Calculated properties

Holes in AgVF6 (P42/mcm) was studied in r2SCAN + spin-orbit coupling (remark: The undoped crystal's own electrons and holes change the coefficient by 10 μV/K or more up to 10¹⁹ per cm³ at 900 K, and the second set's often at heavier doping and lower temperature too. Those values hang on the gap, and on giving electrons and holes the same relaxation time. r2SCAN usually makes a gap too narrow. HSE06 gives these bands a gap of 2.40 eV; The holes are so heavy that they may hop rather than move in bands, which the calculation assumes), where its 600 K Seebeck coefficient when doped to 1e+18 carriers per cubic centimeter equals 813 μV/K, its 600 K Seebeck coefficient when doped to 1e+19 carriers per cubic centimeter equals 615 μV/K, its 600 K Seebeck coefficient when doped to 1e+20 carriers per cubic centimeter equals 417 μV/K and its 600 K Seebeck coefficient when doped to 1e+21 carriers per cubic centimeter equals 219 μV/K. Free holes in orthorhombic Sr<sub>4</sub>RhNbO<sub>8</sub> (#65) was studied in r2SCAN + spin-orbit coupling, where its 600 K Seebeck coefficient when doped to 1e+18 carriers per cubic centimeter equals 724 μV/K, its 600 K Seebeck coefficient when doped to 1e+19 carriers per cubic centimeter equals 526 μV/K, its 600 K Seebeck coefficient when doped to 1e+20 carriers per cubic centimeter equals 328 μV/K and its 600 K Seebeck coefficient when doped to 1e+21 carriers per cubic centimeter equals 139 μV/K.